First-principles data

crystal & symmetry & system & functional & result \\
\hline
orthorhombic Ta$_2$O$_5$ (tantala) & Pmm2, orthorhombic & uniaxial [001] strain of -0.5% & r²SCAN & largest Ta–ligand distance in the first coordination shell 2.397 Å; mean lateral strain ε$_{lat}$ 0.182 % \\
orthorhombic TaNbO$_5$ & Pmc2$_1$, orthorhombic & uniaxial [010] strain of +1.5% & GGA-PBE & largest Ta–ligand distance in the first coordination shell 2.078 Å; mean lateral strain ε$_{lat}$ -0.219 % \\
orthorhombic TaTiN$_2$ & Imm2, orthorhombic & biaxial ε$_∥$ = +2%, (010) plane & GGA-PBE & largest Ta–ligand distance in the first coordination shell 2.215 Å; strain along the (010) plane normal -0.573 % \\
monoclinic Ta$_2$NbN$_3$ & Cm, monoclinic & biaxial ε$_∥$ = +2%, (001) plane & GGA-PBEsol & largest Ta–ligand distance in the first coordination shell 2.265 Å; strain along the (001) plane normal -1.094 % \\
orthorhombic ordered Ta$_{0.5}$Nb$_{0.5}$As$_{0.5}$P$_{0.5}$ & Imm2, orthorhombic & uniaxial [010] strain of +0.8% & r²SCAN & largest Ta–ligand distance in the first coordination shell 2.621 Å; mean lateral strain ε$_{lat}$ -0.281 % \\
M'-yttrium tantalate & P2/c, monoclinic & biaxial ε$_∥$ = -1.5%, (001) plane & GGA-PBEsol & largest Ta–ligand distance in the first coordination shell 2.213 Å; strain along the (001) plane normal 1.038 % \\
orthorhombic TiTaSi$_4$ & F222, orthorhombic & biaxial ε$_∥$ = -3%, (001) plane & GGA-PBE & largest Ta–ligand distance in the first coordination shell 2.738 Å; strain along the (001) plane normal 1.253 % \\
monoclinic ordered TiTa$_{0.5}$Nb$_{1.5}$N$_3$ & Cm, monoclinic & biaxial ε$_∥$ = +1.2%, (100) plane & GGA-PBE & largest Ta–ligand distance in the first coordination shell 2.240 Å; strain along the (100) plane normal -0.488 % \\
TaCuAl & Amm2 & at 2 GPa & r²SCAN & largest Ta–ligand distance in the first coordination shell 3.080 Å; volumetric change -1.063 % \\
orthorhombic TiTa$_2$NbC$_4$ & Cmmm, orthorhombic & - & r²SCAN & largest Ta–ligand distance in the first coordination shell 2.221 Å \\
monoclinic TaVSe$_5$ & Pm, monoclinic & at 6 gigapascals & PBE+D3(BJ) & largest Ta–ligand distance in the first coordination shell 2.542 Å; volumetric change -20.21 % \\
monoclinic ordered Ta$_{0.75}$Nb$_{0.25}$C & C2/m, monoclinic & biaxial ε$_∥$ = +2%, (001) plane & r²SCAN & largest Ta–ligand distance in the first coordination shell 2.270 Å; strain along the (001) plane normal -1.078 % \\
orthorhombic TaNb$_5$N$_6$ & Pmm2, orthorhombic & - & GGA-PBE & largest Ta–ligand distance in the first coordination shell 2.229 Å \\